Calculated properties

[HSE06@PBE] SnSi4C5 in P3m1: calculated band gap = 1.71 eV
[PBEsol+SOC] SnGeSe2, sheet, +4% biaxial strain in its plane: hole mass (harmonic mean over directions) = 0.319 m_e
[PBE+D3(BJ)] InN, biaxial ε∥ = +1%, (11-20) plane: calculated band gap = 0.00 eV [expt.: unstrained InN (P63mc): band gap 0.7 eV (300 K, direct)]
[MACE-MPA-0 (machine-learned potential)] Sn2Ag3Cu3 in P4mm, biaxial ε∥ = -4.5%, (001) plane: volume = 17.1 Å³ per atom
[DFT-PBE] AlRuTi5C3 in R3m, +3% [0001] uniaxial strain: volume = 13.0 Å³ per atom
[DFT-PBE] MoO3, nanosheet: electron affinity = 6.58 eV
[DFT-PBE] Ga2InNAs2 in P3m1: formation energy = 0.03 eV per atom
[rev-vdW-DF2] SnIn2CdO6 in P-3m1: calculated band gap = 0.00 eV